Simulation summary

GeInSbSe$_4$ (No. 119)
functional: MACE-MPA-0 (machine-learned potential)
lowest optical phonon at the zone centre (negative if imaginary): -84.82 cm⁻¹

GaAlP$_2$ (gallium aluminum phosphide) (No. 156), P3m1 ordering, 12% unlike pairs
functional: GFN1-xTB (tight binding)
energy relative to the P3m1 order with 38% unlike pairs: 18.32 meV/atom

Sb$_2$Te$_3$ (diantimony tritelluride), sheet, -1.6% uniaxial strain along the shortest lattice vector
functional: PET-OMat-S (machine-learned potential)
energy relative to the unstrained cell: 1.113 meV/atom
uniaxial stress, positive in tension: -0.713 N/m

zinc-blende AlAs (F-43m)
functional: GW (G₀W₀@PBE)
calculated band gap: 2.05 eV
experimental value: band gap 2.2 eV (0 K)

ScInGa2O6 (P-3m1)
functional: SevenNet-0 (machine-learned potential)
formation energy: -2.24 eV/atom

Ti-Ga-Sn compound Ti$_6$GaSn (No. 187)
functional: SevenNet-l3i5 (machine-learned potential)
bulk modulus: 120 GPa

Pd-Pt-Ni compound PdPtNi$_2$ (No. 99)
functional: WC
density of states within about 0.2 eV of the Fermi level: 1.456 states/eV per atom
mean Fermi velocity: 2.637 10⁵ m/s
spin polarisation near the Fermi level: -61.76 %
largest spin moment on one atom: 0.840 μB

tetragonal lead(II) titanate, (110) biaxial strain, ε = -0.5%
functional: PW91
calculated smallest direct gap: 2.187 eV

Mo$_2$CoNiP$_2$ (molybdenum cobalt nickel phosphide) (No. 189), (0001) biaxial strain, ε = -0.5%
functional: DFT (PBE)
lattice constant a: 5.779 Å
lattice constant c: 7.597 Å
density: 8.422 g/cm³
mean distance to the nearest neighbour: 2.276 Å
shortest distance from P to its first shell of neighbours: 2.182 Å
longest distance from P to its first shell of neighbours: 2.434 Å

cubic caesium lead triiodide, 4 GPa
functional: DFT (PBEsol)
calculated smallest direct gap: 0.787 eV

GdRuNiSi$_2$ (gadolinium ruthenium nickel silicide) (No. 119), +2.25% axial strain along [001] at fixed cross-section
functional: SevenNet-l3i5 (machine-learned potential)
energy relative to the unstrained cell: 4.765 meV/atom
uniaxial stress, positive in tension: 4.055 GPa

WMoN$_2$ (tungsten molybdenum nitride) (No. 44), +1% axial strain along [100] at fixed cross-section
functional: SevenNet-l3i5 (machine-learned potential)
energy relative to the unstrained cell: 1.524 meV/atom
uniaxial stress, positive in tension: 4.701 GPa